Simulation summary

Calculations on Na3ScV2O8 (Pnnm) with DFT (r2SCAN) yield a K$_0$ of 81 GPa.